Calculated properties

Task: estimate the DFT-HSE06 result for the Ge_Si–S_C complex in 4H-silicon carbide (C(h) and Si(h) sites, M = 0 μB (q = +2) and 1 μB (q = +1)) (remark: the pair isn't bound at some charges; such barriers missed their lab check, and real ones can be far lower).
Answer: classical barrier for hole capture at charge state +1 (configuration-coordinate diagram) 1.47 eV